With PBEsol+SOC, we obtain for FeCoGa [I4mm] a magnetic moment per atom of 1.14 μB/atom. With PBEsol, we obtain for CrTi₂ZrN₄ [R3m] a unit-cell edge length a of 3.046 Å, a c lattice constant of 28.95 Å, a calculated density of 6.318 g cm⁻³ and a mean nearest-neighbor separation of 2.111 Å.